Simulation summary

- baddeleyite-type HfO2, S substitutional on O paired with a Ti substitutional on Hf, charge +1, spin 1/2, on the O site with 3 Hf at a mean 2.08 Å, about C1 symmetry, nucleus: S with 1 O at 2.27 Å, 1 Ti at 2.32 Å and 3 Hf at 2.49 to 2.87 Å, part of the defect and with the most spin: PBEsol on HSE06 geometries (remark: this charge is never the stable one; the isotropic part lacks core polarization) A_iso(³³S) 39.7 MHz, b(³³S) [A∥ = a + 2b] 47.8 MHz
- α-quartz SiO2 in P3221, Hf on Si's site next to S on O's site, charge +1, spin 1/2, about C1 symmetry, nucleus: S with 1 Si at 2.13 Å and 1 Hf at 2.74 Å, part of the defect and with the most spin: HSE (remark: the isotropic part lacks core polarization) A_iso(³³S) 19.8 MHz, b(³³S) [A∥ = a + 2b] 84.0 MHz
- wurtzite AlN, S substitutional on N paired with a N vacancy, charge +1, spin 1/2, about C1 symmetry, nucleus: S with 4 Al at 2.21 to 2.27 Å, part of the defect, 2.27 Å from the atom with the most spin: DD-PBE0 on HSE06 geometries (remark: the isotropic part lacks core polarization) A_iso(³³S) 2.12 MHz, b(³³S) [A∥ = a + 2b] 0.11 MHz